periodic bulk crystal of SnF4 [I4/mmm], etch reaction SnF4(s) + CF3COOH(g) → SnF3(CF3COO)(g) + HF(g); HSE06-D3(BJ)//r²SCAN+rVV10 (remark: only r2SCAN+rVV10 has a lab check's verdict); overall reaction energy per atom removed 1.72 eV
a shorted capacitor of wurtzite Zn0.67Mg0.33O (0001) between Cu(111) electrodes, 8 cation planes thick, ordered alloy with zigzag chains of the rarer cation, fcc Cu strained to fit the film, abrupt single-domain model; r²SCAN+rVV10 (remark: not checked against measurements; a band edge is near the Fermi level in r2SCAN+rVV10, so carriers may spill into the film); out-of-plane zero-field polarization of the structure in the film's middle (counted from the layered hexagonal structure) 83.8 μC/cm²; electric displacement field in the film's middle 84.4 μC/cm²
N substituting for O near the a-Al2O3/a-InGaZn4O7 interface, 0.3 Å into the amorphous Al2O3 from interface 1; TASK (remark: one site in one model; shallow levels aren't counted; includes a wider rearrangement of the stack; a charge that is stable in HSE06 wasn't tried in r2SCAN); stable charge with the Fermi level at the VBM of amorphous InGaZn4O7 4 e; stable charge with the Fermi level at the CBM of amorphous InGaZn4O7 -1 e
near-interface O vacancy in HfO2/GaN(0001), 1.5 Å into the amorphous HfO2 from interface 2, the N face, (000-1), of GaN against HfO2, at a site bonded to 3 Hf; TASK (remark: one site in one model; shallow levels aren't counted; the defect moves or rebonds away from this site); stable charge with the Fermi level at the VBM of GaN 1 e; stable charge with the Fermi level at the CBM of GaN 0.00 e